| crystal | case | theory | remark | Q − Q_self for the vacancy hop, with Zr as the self-diffusing atom (barrier difference less binding) [eV] |
|---|---|---|---|---|
| Zr-site Ti in amorphous Ru50Zr50 | site average | DFT (r2SCAN) | this method missed its lab check; a learned potential made the glass; only 1 site gave a value; sites were chosen for an easy hop of the host's atom | 0.23 |
| Zr-site Hf in amorphous Cu50Zr50 | site average | PBEsol on r2SCAN geometries | the same calculation in r2SCAN missed its lab check; a learned potential made the glass; only 1 site gave a value; sites were chosen for an easy hop of the host's atom | 0.20 |
| Zr-site In in amorphous Zr41Si11N48 | site average | RPBE on r2SCAN geometries | not checked against measurements; a learned potential made the glass; some hops differ from the host atom's; other atoms move most in some hops; sites were chosen for an easy hop of the host's atom | -1.47 |